First-principles data

* In4Se3S, 2D slab: DFT-PBEsol (remark: doubtful: the cell and its end members may not have kept one structure) E_mix (reference: InSe and InS sheets of the same type) 2.469 meV per atom
* TiRh intermetallic, (001)-oriented slab, thickness ~8 Å, Ir replacing the outermost Rh atoms: DFT (r2SCAN) mean density of states in a window of roughly ±0.2 eV centred on E_F 0.694 states/eV per atom
* MgHgZn2S4 (magnesium mercury zinc sulfide) in Cm, #8: DFT (r2SCAN) computed energy gap 1.41 eV
* Ca12SnSi3O4 in Im-3m: DFT (r2SCAN) mass density 2.920 g/cm^3, mean nearest-neighbour distance 2.562 Å, unit-cell parameter a 9.475 Å, mean Sn–neighbor distance (12 nearest neighbors) 3.377 Å, mean Si–neighbor distance (12 nearest neighbors) 3.341 Å
* Sc2CoGa in P4/mmm, Rh substituting for Co, 1 in 8: PBEsol+DMFT largest screened d-shell local moment in the paramagnetic phase 0.517 μB, largest unscreened (instantaneous) d-shell local moment 1.505 μB
* LaPtGe3 (lanthanum platinum germanide) in P2/m, #10, (100) facet, 12.7 Å thick layer: DFT (r2SCAN) mean nearest-neighbour distance 2.587 Å, slab thickness between the outermost nuclei 13.26 Å, minimum distance between any two atoms 2.374 Å
* TaVMoC2 (tantalum vanadium molybdenum carbide) in R3m, #160, (11-20) facet, 9.1 Å thick layer: hybrid DFT (HSE06) computed energy gap 0.00 eV
* Ga3AlP4 (gallium aluminum phosphide) in I-42m, #121, Sn at the P position, 1 out of 16: hybrid DFT (HSE06) computed maximum gap around the Fermi energy 1.097 eV, computed occupied-unoccupied gap 0.000 eV